First-principles data

Compound; System; Theory; Remark; Dissociation energy D_0 [eV]
loss of a neutral Cu atom from gaseous CuH⁺ to give H⁺; -; ωB97M-V//ωB97X-D3(BJ); not checked against measurements; 6.84
dissociation of gaseous CFCl2I⁺ into CCl2I and F⁺; -; ωB97M-V//ωB97X-D3(BJ); not checked against measurements; 12.01
the gas-phase dissociation AlF2Cl⁻ → AlFCl + F⁻; -; ωB97M-V//ωB97X-D3(BJ); not checked against measurements; 4.28
gas-phase reaction CCl⁻ → C⁻ + Cl; -; ωB97M-V//ωB97X-D3(BJ); not checked against measurements; 4.02
gas-phase dissociation Mo(cod)(CO)⁺ → Mo(CO) + cod⁺; cod: 1,5-cyclooctadiene; ωB97M-V//ωB97X-D3(BJ); "not checked against measurements; the double hybrid and the other functionals disagree"; 5.49
gas-phase dissociation Nb(NMe2)3⁺ → Nb(NMe2)2 + NMe2⁺; -; ωB97M-V//ωB97X-D3(BJ); "not checked against measurements; a ground state's spin is unsure; the ion is taken intact, though it has a lower isomer"; 7.09
ReO2Cl2⁻(g) → ReOCl2(g) + O⁻(g); -; ωB97M-V//ωB97X-D3(BJ); not checked against measurements; 6.99
the gas-phase dissociation W(CO)4(NCMe)⁺ → W(CO)4⁺ + MeCN; NCMe: acetonitrile; ωB97M-V//ωB97X-D3(BJ); "not checked against measurements; far from the other functionals"; 2.57
the gas-phase dissociation Al(NMe2)3⁺ → Al(NMe2)2⁺ + NMe2; -; ωB97M-V//ωB97X-D3(BJ); not checked against measurements; 2.68
gas-phase dissociation SnMeBr3⁺ → SnMeBr2 + Br⁺; -; ωB97M-V//ωB97X-D3(BJ); not checked against measurements; 5.00
HfOCl⁻(g) → HfO(g) + Cl⁻(g); -; ωB97M-V//ωB97X-D3(BJ); not checked against measurements; 2.58
reaction GeCl3(NSi2H6)⁺(g) → GeCl2(NSi2H6)⁺(g) + Cl(g); -; ωB97M-V//ωB97X-D3(BJ); not checked against measurements; 1.97
FeO⁻ formation by gas-phase elimination of atomic Br from FeOBr⁻; -; ωB97M-V//ωB97X-D3(BJ); "not checked against measurements; unsure, as CCSD(T) disagrees; spin-contaminated"; 4.52
gas-phase dissociation MoCl2(PMe3)2⁻ → MoCl(PMe3)2 + Cl⁻; -; ωB97M-V//ωB97X-D3(BJ); "not checked against measurements; a ground state's spin is unsure"; 1.69
SnCl(NH2)⁻(g) → Sn(NH2)(g) + Cl⁻(g); -; ωB97M-V//ωB97X-D3(BJ); not checked against measurements; 1.37
loss of neutral C2H4 from gas-phase Co(C2H4)⁻ to give Co⁻; -; ωB97M-V//ωB97X-D3(BJ); "not checked against measurements; a ground state's spin is unsure; spin-contaminated"; 0.18